Relaxed structures from a DFT study of these cases:
- a P vacancy with added O near the interface of Al2O3 on In-terminated InP(001)
- a P vacancy near the interface of Al2O3 on In-terminated InP(001)

They can include metastable forms and reference structures, such as a clean host or a free molecule. Learned potentials proposed many of the starting structures, and made any amorphous part.

A periodic cell (Al58H2In56O99P47, net moment 1 μB), relaxed in HSE06:
262
Lattice="11.8136 0 0 0 11.8136 0 0.3338 0.4991 31.6408" pbc="T T T"
In 6.409 5.701 0.01
In 0.497 0.119 0.075
O 7.869 10.816 0.105
In 8.963 3.06 0.159
In 2.73 3.314 0.247
In 11.485 6.294 0.172
In 6.066 0.012 0.443
In 8.905 9.207 0.904
In 2.912 9.073 0.972
P 4.506 4.726 1.573
P 7.409 1.754 1.71
P 10.279 4.635 1.702
P 1.528 1.692 1.821
P 1.349 7.397 1.846
P 7.302 7.461 1.77
P 10.627 10.751 1.864
P 4.533 10.606 2.033
In 8.956 0.279 3.217
In 5.888 3.242 3.158
In 11.802 3.169 3.195
In 3.045 6.051 3.232
In 8.831 6.068 3.261
In 11.842 9.085 3.323
In 2.96 0.299 3.385
In 5.957 8.96 3.372
P 4.524 1.743 4.745
P 1.528 4.588 4.692
P 7.371 4.611 4.745
P 10.345 7.553 4.719
P 7.486 10.538 4.689
P 10.359 1.742 4.76
P 4.411 7.551 4.792
P 1.538 10.53 4.794
In 5.981 0.189 6.18
In 11.831 0.21 6.209
In 2.986 3.146 6.225
In 8.868 3.17 6.239
In 5.931 6.089 6.242
In 11.864 6.087 6.172
In 8.908 9.053 6.213
In 2.983 9.06 6.278
P 1.52 1.655 7.696
P 7.42 1.66 7.701
P 4.455 4.613 7.706
P 10.379 4.639 7.682
P 1.492 7.558 7.696
P 7.419 7.584 7.691
P 4.494 10.545 7.688
P 10.377 10.524 7.691
In 2.992 0.169 9.183
In 8.905 0.186 9.171
In 5.938 3.138 9.175
In 11.847 3.141 9.155
In 2.976 6.085 9.166
In 8.91 6.114 9.171
In 11.829 9.03 9.178
In 5.937 9.05 9.175
P 4.463 1.663 10.649
P 10.391 1.66 10.637
P 1.495 4.625 10.64
P 7.424 4.631 10.633
P 4.463 7.541 10.635
P 7.425 10.517 10.635
P 10.383 7.553 10.688
P 1.505 10.486 10.652
In 5.976 0.203 12.108
In 2.958 3.135 12.097
In 8.934 3.173 12.098
In 5.956 6.099 12.134
In 2.935 8.945 12.114
In 8.872 9.035 12.128
In 11.845 11.978 12.133
In 11.853 6.054 12.183
P 4.451 10.466 13.461
P 1.483 1.703 13.588
P 7.474 1.698 13.553
P 4.475 4.571 13.584
P 7.434 7.545 13.638
P 10.32 10.526 13.588
P 10.394 4.576 13.664
P 1.509 7.497 13.718
In 3.014 11.971 14.883
In 5.999 3.14 15.046
In 5.95 9.124 14.999
In 8.955 0.296 15.105
In 3.068 5.981 15.135
In 8.968 6.096 15.15
In 11.656 8.946 15.081
In 11.777 3.034 15.233
P 1.378 10.636 16.315
P 4.686 1.378 16.375
P 4.562 7.56 16.537
P 7.268 10.737 16.46
P 7.479 4.532 16.612
P 10.487 7.416 16.72
P 10.514 1.426 16.768
O 2.389 4.684 16.785
In 2.896 9.111 17.545
In 8.835 9.098 17.526
In 3.111 2.807 17.565
In 6.397 6.399 17.917
In 8.936 2.881 18.093
In 6.083 0.306 18.425
In 1.635 5.721 18.357
O 1.445 7.751 18.36
In 0.951 11.801 18.54
O 7.302 8.088 18.597
O 1.561 1.994 18.768
O 7.752 1.387 19.142
O 4.368 3.349 19.138
O 2.649 10.416 19.18
H 9.542 3.967 19.295
O 8.572 10.231 19.372
O 3.315 5.987 19.693
O 4.375 0.719 19.751
O 5.585 10.221 19.79
O 0.747 4.597 19.875
O 6.012 5.858 19.943
Al 0.834 8.338 19.868
Al 7.097 9.287 19.888
Al 4.593 4.817 20
O 11.169 9.242 19.96
Al 1.124 2.879 20.225
O 11.596 11.682 20.234
Al 10.027 10.692 20.33
Al 3.965 10.889 20.285
Al 4.376 2.249 20.741
O 11.805 7.072 20.837
Al 7.935 1.436 20.938
O 11.411 2.47 20.991
O 2.256 8.367 20.981
O 6.235 2.223 21.127
O 2.574 2.918 21.235
Al 3.063 6.846 21.205
O 9.515 0.49 21.311
Al 0.416 5.495 21.371
O 7.112 8.252 21.384
Al 6.181 6.719 21.518
O 4.704 4.036 21.582
Al 10.809 8.426 21.619
O 8.511 3.075 21.701
O 9.473 9.681 21.718
Al 11.353 0.799 21.828
O 3.161 10.674 21.949
Al 10.237 3.256 22.104
Al 6.715 3.678 22.136
O 2.083 5.642 22.107
O 4.527 6.911 22.125
O 7.278 11.976 22.122
O 4.257 1.182 22.341
O 10.86 4.917 22.335
O 6.89 5.452 22.542
Al 2.112 9.3 22.537
O 1.22 0.914 22.564
Al 3.033 4.07 22.588
O 9.742 7.425 22.646
O 0.292 9.141 22.642
Al 8.345 8.627 22.723
Al 5.931 1.083 22.808
Al 8.919 11.504 22.992
Al 2.837 12.144 22.995
O 10.804 11.508 23.253
O 10.947 2.322 23.432
O 6.465 2.685 23.576
Al 10.174 6.032 23.62
O 2.813 8.092 23.692
O 1.564 3.742 23.752
O 4.099 4.751 23.876
O 8.445 10.017 23.912
Al 1.002 2.052 23.959
Al 3.761 6.561 23.997
Al 11.756 10.273 23.992
O 8.78 1.125 24.133
O 7.528 7.73 24.052
O 1.772 10.344 24.198
Al 7.157 6.035 24.252
O 8.868 5.214 24.437
O 2.755 1.24 24.543
O 6.105 0.44 24.58
O 11.648 6.367 24.562
Al 7.287 1.737 24.794
Al 1.119 5.119 24.857
O 5.259 6.861 24.859
Al 10.235 1.648 25.085
Al 2.354 8.953 25.182
Al 8.112 8.974 25.327
O 12.021 1.444 25.41
Al 4.991 4.534 25.384
O 6.724 4.772 25.412
O 2.549 5.982 25.363
O 10.957 9.583 25.398
O 6.311 9.586 25.62
O 9.396 7.611 25.761
Al 8.461 4.144 25.896
Al 11.307 7.782 25.862
O 10.16 3.339 25.963
Al 3.646 1.397 26.07
O 4.567 2.959 26.131
Al 5.366 8.175 26.063
Al 6.04 11.267 26.062
O 7.778 2.511 26.234
O 1.2 8.321 26.33
O 3.677 8.754 26.302
O 0.995 4.301 26.436
O 9.685 0.483 26.483
O 4.53 11.828 26.749
O 8.558 9.742 26.913
Al 10.23 10.538 26.882
Al 0.706 0.992 26.998
O 4.452 5.324 26.988
Al 2.576 5.098 27.135
Al 11.37 3.606 27.233
O 11.061 6.551 27.188
Al 9.294 6.659 27.239
O 6.543 7.457 27.236
O 12.018 11.191 27.232
O 2.348 1.443 27.31
O 8.612 5.063 27.436
O 6.895 12.108 27.412
Al 8.388 1.305 27.589
Al 2.56 8.107 27.701
Al 4.767 3.65 27.887
O 11.496 2.012 28.038
O 1.895 6.449 28.085
Al 5.526 6.329 28.244
Al 7.649 8.871 28.268
O 3.029 3.805 28.353
O 10.796 9.432 28.412
Al 12.06 6.15 28.549
O 4.137 7.571 28.472
Al 5.357 12.191 28.543
O 4.843 2.089 28.631
O 6.124 4.631 28.614
O 8.534 2.694 28.744
O 8.822 7.482 28.667
O 6.088 9.677 28.652
O 11.657 4.445 28.809
O 1.977 9.543 28.813
Al 0.383 10.384 28.763
Al 3.027 1.932 28.944
Al 7.849 4.264 28.905
O 9.185 12.146 29.038
O 3.664 11.953 29.337
Al 10.634 1.242 29.417
Al 5.141 8.545 29.553
Al 10.004 8.409 29.677
O 11.464 7.118 29.811
O 8.479 9.558 29.759
O 6.048 7.065 29.93
Al 2.999 10.503 29.948
O 11.768 11.726 29.892
Al 8.019 11.217 29.989
O 6.424 12.044 30.026
O 1.698 2.155 30.135
Al 0.539 3.502 30.175
O 8.073 4.823 30.622
O 10.87 2.509 30.716
O 4.126 9.353 30.688
H 4.223 3.047 30.837
O 1.256 4.737 31.204
O 10.354 8.434 31.43
O 2.086 10.823 31.407

A periodic cell (Al58H2In56O99P47, charge -1), relaxed in HSE06:
262
Lattice="11.8136 0 0 0 11.8136 0 0.3338 0.4991 31.6408" pbc="T T T"
In 6.423 5.717 0.017
In 0.513 0.14 0.077
O 7.853 10.82 0.109
In 8.978 3.072 0.156
In 11.494 6.311 0.178
In 2.741 3.329 0.253
In 6.063 0.041 0.437
In 8.91 9.225 0.898
In 2.921 9.102 0.977
P 4.495 4.771 1.568
P 7.396 1.794 1.699
P 10.267 4.67 1.701
P 1.514 1.731 1.828
P 1.338 7.443 1.845
P 7.289 7.499 1.768
P 10.614 10.793 1.852
P 4.52 10.658 2.033
In 8.941 0.325 3.205
In 11.791 3.22 3.196
In 5.874 3.288 3.15
In 3.029 6.099 3.227
In 8.818 6.114 3.26
In 11.829 9.137 3.318
In 2.946 0.348 3.391
In 5.945 9.013 3.366
P 4.497 1.812 4.74
P 10.323 1.81 4.745
P 1.496 4.662 4.688
P 7.34 4.673 4.736
P 10.317 7.621 4.71
P 7.457 10.607 4.677
P 4.379 7.62 4.776
P 1.506 10.594 4.792
In 5.954 0.263 6.176
In 11.795 0.29 6.197
In 2.957 3.226 6.216
In 8.837 3.24 6.234
In 5.893 6.159 6.228
In 11.831 6.167 6.175
In 8.878 9.128 6.202
In 2.951 9.128 6.274
P 7.378 1.748 7.694
P 1.467 1.757 7.67
P 4.409 4.702 7.696
P 10.328 4.729 7.671
P 1.444 7.653 7.696
P 7.364 7.676 7.66
P 4.448 10.632 7.67
P 10.324 10.627 7.67
In 8.841 6.211 9.15
In 2.943 0.28 9.15
In 8.859 0.28 9.178
In 5.892 3.231 9.171
In 11.796 3.238 9.15
In 2.925 6.172 9.167
In 5.894 9.143 9.162
In 11.782 9.158 9.167
P 4.411 1.75 10.623
P 10.329 1.774 10.632
P 1.441 4.716 10.632
P 7.351 4.747 10.619
P 4.404 7.657 10.612
P 10.29 7.697 10.626
P 7.355 10.626 10.625
P 1.429 10.66 10.624
In 2.889 9.129 12.047
In 5.908 0.304 12.123
In 2.909 3.204 12.091
In 8.851 3.283 12.09
In 5.869 6.205 12.14
In 11.761 6.209 12.097
In 8.804 9.159 12.131
In 11.791 0.325 12.174
P 7.376 1.831 13.543
P 4.368 10.595 13.482
P 1.428 1.851 13.647
P 4.369 4.683 13.564
P 10.304 4.752 13.573
P 1.384 7.732 13.551
P 7.351 7.666 13.617
P 10.232 10.684 13.578
In 2.729 6.071 14.928
In 2.922 0.255 14.966
In 11.549 9.067 15.041
In 5.84 9.199 15.014
In 8.92 0.505 15.113
In 5.877 3.245 15.063
In 8.881 6.206 15.125
In 11.792 3.429 15.201
O 1.237 4.992 15.944
P 4.603 1.486 16.416
P 4.45 7.475 16.416
P 1.338 10.609 16.361
P 7.221 10.849 16.433
P 7.433 4.593 16.586
P 10.557 1.699 16.661
P 10.417 7.519 16.671
In 2.801 8.944 17.524
In 8.746 9.156 17.454
In 3.123 2.937 17.743
In 6.301 6.415 17.9
In 8.918 2.957 18.1
In 1.827 5.35 18.121
O 1.48 7.437 18.334
In 6.063 0.391 18.404
O 7.236 8.103 18.532
In 1.111 11.658 18.651
O 1.65 1.819 18.89
O 7.783 1.39 19.14
O 4.611 3.194 19.223
O 2.746 10.289 19.152
H 9.442 4.037 19.342
O 8.615 10.163 19.369
O 3.463 5.867 19.683
O 4.406 0.624 19.778
Al 0.814 8.071 19.799
O 0.796 4.489 19.885
O 11.236 9.111 19.943
Al 7.128 9.234 19.892
O 5.628 10.136 19.857
Al 4.725 4.708 20.026
O 6.118 5.793 19.951
Al 1.179 2.793 20.265
Al 10.085 10.575 20.317
Al 4.027 10.781 20.288
O 11.646 11.555 20.262
Al 4.436 2.144 20.784
Al 7.983 1.363 20.942
O 11.781 6.943 20.878
O 2.245 8.226 20.932
O 11.451 2.375 21.018
Al 3.134 6.74 21.142
O 6.28 2.104 21.187
O 9.559 0.411 21.304
O 2.658 2.855 21.263
Al 0.475 5.38 21.354
O 7.183 8.179 21.377
Al 6.236 6.66 21.519
O 4.807 3.966 21.635
Al 10.861 8.334 21.625
O 8.549 3 21.719
O 9.538 9.591 21.71
Al 11.397 0.702 21.811
O 3.164 10.578 21.923
Al 10.278 3.176 22.116
O 2.147 5.573 22.098
O 4.572 6.872 22.122
Al 6.738 3.609 22.156
O 7.34 11.901 22.153
O 4.3 1.054 22.379
O 10.917 4.828 22.353
Al 2.13 9.194 22.468
O 1.255 0.851 22.574
Al 3.095 4.018 22.599
O 6.946 5.394 22.554
O 9.779 7.357 22.675
Al 8.396 8.563 22.722
O 0.327 9.062 22.664
Al 5.984 1.009 22.826
Al 8.965 11.458 23
Al 2.853 12.03 23.028
O 10.844 11.453 23.254
O 10.985 2.29 23.474
O 6.506 2.63 23.605
Al 10.238 5.952 23.607
O 2.839 8.053 23.681
O 1.612 3.692 23.763
O 4.136 4.724 23.884
O 8.498 9.959 23.906
Al 1.038 2.002 23.959
Al 3.792 6.528 23.957
Al 11.803 10.225 23.988
O 7.544 7.687 24.06
O 8.83 1.071 24.16
Al 7.245 5.978 24.241
O 1.82 10.33 24.182
O 8.926 5.166 24.452
O 6.162 0.389 24.608
O 2.786 1.196 24.555
O 11.686 6.319 24.575
Al 7.336 1.69 24.81
Al 1.163 5.072 24.855
O 5.256 6.811 24.885
Al 10.278 1.624 25.103
Al 2.393 8.93 25.16
Al 8.139 8.94 25.325
O 12.061 1.416 25.428
Al 5.022 4.582 25.401
O 6.768 4.762 25.432
O 2.583 5.944 25.369
O 10.997 9.557 25.405
O 6.338 9.557 25.628
O 9.42 7.591 25.77
Al 11.339 7.749 25.85
Al 8.496 4.115 25.916
O 10.189 3.311 25.993
Al 3.679 1.405 26.071
O 4.583 2.984 26.144
Al 5.388 8.144 26.055
Al 6.073 11.237 26.089
O 7.81 2.483 26.249
O 1.237 8.3 26.313
O 3.706 8.747 26.297
O 1.025 4.281 26.45
O 9.721 0.465 26.516
O 4.568 11.837 26.765
O 8.584 9.725 26.911
Al 10.263 10.516 26.879
Al 0.744 0.977 27.014
O 4.476 5.336 27.022
Al 2.599 5.095 27.137
Al 11.405 3.591 27.246
O 11.088 6.547 27.199
Al 9.322 6.649 27.249
O 12.055 11.176 27.241
O 2.382 1.446 27.319
O 6.559 7.454 27.254
O 8.643 5.052 27.449
O 6.927 12.089 27.437
Al 8.415 1.295 27.608
Al 2.582 8.106 27.693
Al 4.789 3.657 27.895
O 11.534 2.002 28.059
O 1.918 6.447 28.09
Al 5.54 6.334 28.264
Al 7.665 8.864 28.265
O 3.051 3.809 28.373
O 10.815 9.432 28.424
O 4.15 7.583 28.487
Al 5.372 12.2 28.543
O 4.868 2.098 28.645
O 6.146 4.636 28.634
Al 12.085 6.149 28.559
O 8.842 7.478 28.674
O 6.111 9.683 28.661
O 8.55 2.694 28.763
O 11.677 4.443 28.818
O 1.997 9.541 28.821
Al 0.403 10.38 28.776
Al 3.05 1.942 28.949
Al 7.869 4.267 28.915
O 9.198 12.151 29.07
O 3.68 11.962 29.342
Al 10.654 1.239 29.428
Al 5.156 8.558 29.56
Al 10.016 8.412 29.68
O 11.48 7.12 29.818
O 8.492 9.558 29.762
O 6.061 7.077 29.943
Al 3.014 10.512 29.949
O 11.787 11.725 29.901
Al 8.016 11.215 29.99
O 6.426 12.051 30.03
O 1.724 2.163 30.15
Al 0.559 3.506 30.182
O 8.091 4.841 30.629
O 10.892 2.512 30.727
O 4.145 9.37 30.699
H 4.249 3.039 30.873
O 1.268 4.748 31.208
O 10.364 8.445 31.435
O 2.097 10.841 31.404

A periodic cell (Al58H2In56O99P47, net moment 1 μB), relaxed in HSE06:
262
Lattice="11.8136 0 0 0 11.8136 0 0.3338 0.4991 31.6408" pbc="T T T"
In 6.409 5.732 0.011
In 0.506 0.143 0.08
O 7.863 10.837 0.116
In 8.962 3.085 0.156
In 2.737 3.338 0.248
In 11.488 6.319 0.173
In 6.063 0.039 0.452
In 8.91 9.233 0.908
In 2.917 9.097 0.971
P 4.508 4.756 1.574
P 7.41 1.783 1.71
P 10.279 4.661 1.7
P 1.534 1.72 1.825
P 1.35 7.424 1.846
P 7.305 7.487 1.772
P 10.631 10.78 1.864
P 4.532 10.63 2.038
In 8.959 0.309 3.212
In 11.807 3.201 3.191
In 5.891 3.273 3.156
In 3.046 6.08 3.229
In 8.835 6.095 3.259
In 11.847 9.114 3.321
In 2.964 0.327 3.388
In 5.961 8.987 3.371
P 4.529 1.774 4.744
P 1.531 4.622 4.691
P 7.374 4.641 4.745
P 10.349 7.583 4.717
P 7.49 10.568 4.683
P 10.362 1.774 4.753
P 4.412 7.58 4.788
P 1.54 10.56 4.796
In 5.99 0.22 6.173
In 11.833 0.248 6.202
In 2.993 3.181 6.218
In 8.874 3.201 6.233
In 5.931 6.119 6.237
In 11.868 6.123 6.171
In 8.912 9.085 6.206
In 2.987 9.089 6.274
P 1.52 1.697 7.685
P 7.431 1.689 7.696
P 4.462 4.641 7.705
P 10.382 4.672 7.678
P 1.496 7.593 7.699
P 7.418 7.618 7.679
P 4.502 10.574 7.677
P 10.376 10.566 7.682
In 3.002 0.213 9.154
In 8.912 0.22 9.174
In 5.954 3.167 9.17
In 11.852 3.181 9.152
In 2.976 6.108 9.162
In 8.902 6.146 9.155
In 5.942 9.082 9.169
In 11.835 9.085 9.167
P 4.477 1.686 10.633
P 10.398 1.7 10.641
P 1.502 4.65 10.647
P 7.438 4.655 10.633
P 4.472 7.564 10.62
P 10.37 7.605 10.65
P 1.51 10.559 10.63
P 7.418 10.56 10.635
In 5.976 0.241 12.121
In 11.878 0.238 12.14
In 2.985 3.148 12.088
In 8.944 3.204 12.111
In 5.945 6.104 12.127
In 11.836 6.121 12.137
In 2.943 9.001 12.058
In 8.87 9.073 12.11
P 4.444 10.489 13.453
P 10.349 10.568 13.548
P 1.524 1.752 13.636
P 7.449 1.764 13.579
P 4.453 4.596 13.589
P 10.414 4.632 13.648
P 1.481 7.598 13.624
P 7.44 7.556 13.599
In 2.979 11.926 14.921
In 8.996 0.334 15.021
In 2.864 5.957 15.034
In 5.91 9.075 14.958
In 5.947 3.191 15.104
In 8.964 6.13 15.129
In 11.662 8.99 15.068
In 0.178 3.319 15.224
O 1.55 4.683 16.158
P 4.831 1.219 16.346
P 7.423 10.63 16.336
P 4.48 7.487 16.428
P 1.342 10.632 16.387
P 10.463 1.721 16.648
P 7.448 4.595 16.624
P 10.535 7.383 16.684
In 8.873 8.991 17.526
In 2.842 8.989 17.552
In 6.287 6.441 17.915
In 3.385 1.938 18.113
In 0.255 0.343 18.168
In 8.86 3.021 18.155
In 1.692 5.51 18.175
O 1.415 7.602 18.342
In 6.401 11.917 18.308
O 7.243 8.12 18.59
O 1.458 1.963 18.796
O 7.81 1.404 19.151
O 4.464 3.284 19.206
O 2.951 10.154 19.154
O 8.589 10.234 19.312
H 9.546 4.038 19.362
O 3.342 5.92 19.666
O 4.162 0.783 19.77
Al 0.793 8.232 19.821
O 5.761 10.431 19.821
O 0.744 4.566 19.878
O 6.026 5.837 19.945
Al 7.142 9.298 19.913
Al 4.614 4.776 20.017
O 11.17 9.211 19.968
O 11.5 11.696 20.104
Al 1.118 2.878 20.265
Al 10.02 10.645 20.317
Al 4.006 10.888 20.266
O 11.734 7.032 20.84
Al 4.397 2.241 20.858
Al 7.936 1.416 20.968
O 11.393 2.444 21.005
O 2.188 8.289 20.974
O 6.241 2.173 21.163
Al 3.052 6.8 21.151
O 9.499 0.465 21.324
O 2.585 2.912 21.259
Al 0.404 5.472 21.348
O 7.092 8.247 21.386
Al 6.168 6.704 21.518
O 4.73 4.013 21.623
Al 10.803 8.398 21.623
O 8.505 3.059 21.717
O 9.436 9.635 21.679
Al 11.347 0.758 21.768
O 3.166 10.638 21.927
Al 10.233 3.24 22.13
O 2.073 5.623 22.098
O 4.506 6.899 22.104
Al 6.709 3.661 22.16
O 7.288 11.953 22.161
O 10.857 4.898 22.344
O 4.272 1.121 22.383
O 1.207 0.893 22.541
Al 2.103 9.263 22.489
Al 3.013 4.077 22.609
O 6.887 5.445 22.55
O 9.728 7.416 22.668
Al 8.338 8.613 22.732
O 0.28 9.12 22.654
Al 5.944 1.047 22.857
Al 8.924 11.507 23.011
Al 2.812 12.083 23.006
O 10.809 11.485 23.208
O 10.943 2.337 23.468
O 6.47 2.669 23.601
Al 10.178 6.017 23.62
O 2.807 8.099 23.687
O 1.557 3.732 23.765
Al 0.988 2.034 23.948
O 4.087 4.759 23.881
O 8.466 10.006 23.912
Al 3.747 6.569 23.982
Al 11.762 10.273 23.983
O 7.511 7.733 24.063
O 8.793 1.119 24.16
O 1.782 10.369 24.171
Al 7.162 6.033 24.255
O 8.867 5.215 24.447
O 2.74 1.23 24.538
O 6.126 0.432 24.615
O 11.642 6.364 24.57
Al 7.3 1.734 24.822
Al 1.111 5.115 24.862
O 5.241 6.861 24.858
Al 10.237 1.67 25.112
Al 2.359 8.974 25.165
Al 8.113 8.98 25.334
O 12.019 1.433 25.414
Al 4.98 4.562 25.39
O 6.718 4.78 25.42
O 2.54 5.984 25.364
O 10.962 9.602 25.4
O 6.313 9.593 25.626
O 9.394 7.627 25.766
Al 8.457 4.157 25.911
Al 11.308 7.792 25.855
O 10.158 3.354 25.986
Al 3.638 1.411 26.064
O 4.553 2.979 26.134
Al 5.363 8.18 26.056
Al 6.042 11.267 26.096
O 7.781 2.523 26.255
O 1.204 8.34 26.314
O 3.677 8.775 26.292
O 0.99 4.311 26.449
O 9.686 0.501 26.51
O 4.53 11.85 26.761
O 8.558 9.76 26.916
Al 10.233 10.553 26.886
Al 0.706 1.005 27.005
O 4.446 5.343 26.997
Al 2.57 5.116 27.136
O 11.06 6.573 27.193
Al 9.294 6.678 27.245
O 6.54 7.469 27.235
O 12.02 11.204 27.242
O 2.347 1.461 27.313
Al 11.369 3.624 27.251
O 8.609 5.083 27.445
O 6.896 12.124 27.436
Al 8.388 1.324 27.614
Al 2.558 8.129 27.69
Al 4.76 3.67 27.89
O 11.5 2.029 28.05
O 1.893 6.472 28.083
Al 5.52 6.348 28.246
Al 7.647 8.891 28.27
O 3.023 3.825 28.361
O 10.792 9.452 28.421
O 4.133 7.595 28.467
O 4.84 2.114 28.643
O 6.118 4.651 28.619
Al 12.059 6.173 28.553
O 6.085 9.696 28.646
Al 5.351 12.218 28.555
O 8.819 7.503 28.672
O 8.527 2.719 28.763
O 11.656 4.468 28.822
O 1.976 9.56 28.814
Al 0.382 10.4 28.773
Al 3.023 1.955 28.945
Al 7.842 4.289 28.914
O 9.182 12.172 29.064
O 3.658 11.976 29.343
Al 10.639 1.259 29.43
Al 5.137 8.567 29.548
Al 10 8.429 29.683
O 11.462 7.139 29.815
O 8.472 9.577 29.766
O 6.042 7.087 29.931
Al 2.996 10.523 29.948
O 11.772 11.743 29.901
Al 8.012 11.236 30.001
O 6.415 12.06 30.038
O 1.699 2.177 30.144
Al 0.541 3.525 30.185
O 8.07 4.853 30.628
O 10.874 2.53 30.725
O 4.126 9.375 30.688
H 4.234 3.068 30.847
O 1.261 4.76 31.212
O 10.357 8.46 31.434
O 2.086 10.842 31.409
